Computed values

ζ′-Au5Sn, uniaxial strain ∥ [0001]: -0.75% by TASK => N(E) within ~0.2 eV of EF 0.258 states/eV per atom
TiNbAl6 (space group P4/mmm) by r2SCAN meta-GGA => bulk resistivity at room temperature 18.0 uOhm cm